DFT results

At the r2SCAN level, the (101) surface of Mg2Y3 (P4/mmm) (10.9 Å film) shows a surface energy of 1.05 J/m2.

According to HSE06, the (0 1 0) surface of KAuCdS2 (P2/c) (t_film = 21.4 Å) has a surface energy of 0.45 J/m2.

According to HSE06, the (110) surface of Ti2V2GaS8 (Imm2) (9.7 Å film) (remark: doubtful: it includes the strain energy of another functional's geometry) has a surface energy of 0.30 J/m2.

At the r2SCAN level, the (11-20) surface of InBP2 (R3m) (t_film = 5.4 Å) shows a surface energy of 0.32 J/m2.

According to PET-OMAD-S (machine-learned potential), the (11-20) surface of PtCu6 (R-3) (t_film = 10.2 Å) has a surface energy of 1.85 J/m2.

According to LDA, the (100) surface of CaMnIrGe2 (I-4m2) (8.0 Å film) (remark: doubtful: it includes the strain energy of another functional's geometry) has a surface energy of 1.77 J/m2.

According to MACE-MPA-0 (machine-learned potential), the (010) surface of TaCo6Al5 (Cmmm) (6.1 Å film) has a surface energy of 1.85 J/m2.

According to PBEsol, the (100) surface of Ni6SnTe2 (I4mm) (3.7 Å film) has a surface energy of 1.34 J/m2.

According to rev-vdW-DF2, the (1 0 1) surface of Rh3Si (I4/mcm) (t_film = 8.6 Å) (remark: doubtful: it includes the strain energy of another functional's geometry) has a surface energy of 2.25 J/m2.

At the SevenNet-0 (machine-learned potential) level, the (11-20) surface of NaAg2TlSe2 (P-3m1) (t_film = 8.9 Å) shows a surface energy of 0.22 J/m2.

According to HSE06, the (001) surface of TiPd2 (I4/mmm) (4.3 Å film) (remark: doubtful: it includes the strain energy of another functional's geometry) has a surface energy of 1.74 J/m2.

According to r2SCAN, the (0001) surface of Fe2Co2Al (R-3m) (t_film = 12.4 Å) (remark: doubtful: it includes the strain energy of another functional's geometry) has a surface energy of 2.70 J/m2.

According to N12, the (100) surface of PtNi2 (C2/m) (15.4 Å film) (remark: doubtful: it includes the strain energy of another functional's geometry) has a surface energy of 2.34 J/m2.

According to PBEsol, the (0 1 0) surface of Sn2SiGe2 (C2/m) (t_film = 7.6 Å) has a surface energy of 0.62 J/m2.

At the PBEsol level, the (0 1 0) surface of Y6CSe3S2 (C2/m) (t_film = 5.8 Å) shows a surface energy of 1.04 J/m2.

According to vdW-DF2, the (10-10) surface of Sc3Cu4Si2 (P-62m) (t_film = 21.9 Å) (remark: doubtful: it includes the strain energy of another functional's geometry) has a surface energy of 1.39 J/m2.